Q: What does AMSET (on r2SCAN's bands) give for Ba3MgSb2O9 (P63/mmc)?
A: The μe in the photodiode is 35.5 cm2/V·s and the photodiode hole mobility μh is 3.5 cm2/V·s.

Q: What does AMSET (on r2SCAN's bands) give for cubic La3YO6 (Ia-3) (wavelength: 193, thickness: 2000, diameter: 80, bias: 5, gap: HSE06, bands: semilocal)?
A: The μe in the photodiode is 51.5 cm2/V·s and the photodiode hole mobility μh is 12.8 cm2/V·s.